tetragonal ZrNbGe (I4/mmm) | r2SCAN meta-GGA | optical dielectric constant (real part, 633 nm): 2.4 | imaginary relative permittivity (2nk) at 633 nm: 26
orthorhombic Sc2AlSi (Amm2) | r2SCAN meta-GGA | optical dielectric constant (real part, 633 nm): 2.0 | imaginary relative permittivity (2nk) at 633 nm: 17
LaTaIr (P4/nmm) | r2SCAN meta-GGA | optical dielectric constant (real part, 633 nm): 4.7 | imaginary relative permittivity (2nk) at 633 nm: 17
tetragonal Ba3CaB24 (P4/mmm) | r2SCAN meta-GGA | optical dielectric constant (real part, 633 nm): 12 | imaginary relative permittivity (2nk) at 633 nm: 1.4
tetragonal MgFeRh4Ga2 (P4/mmm) | r2SCAN meta-GGA | optical dielectric constant (real part, 633 nm): 7.0 | imaginary relative permittivity (2nk) at 633 nm: 25
Sr2YPd4Ga3 (P-4m2) | r2SCAN meta-GGA | optical dielectric constant (real part, 633 nm): -7.4 | imaginary relative permittivity (2nk) at 633 nm: 11
tetragonal Y2IrAu3Ga4 (P-4m2) | r2SCAN meta-GGA | optical dielectric constant (real part, 633 nm): -3.5 | imaginary relative permittivity (2nk) at 633 nm: 16
monoclinic Mg8Ga2Si (C2/m) | r2SCAN meta-GGA | optical dielectric constant (real part, 633 nm): -11 | imaginary relative permittivity (2nk) at 633 nm: 38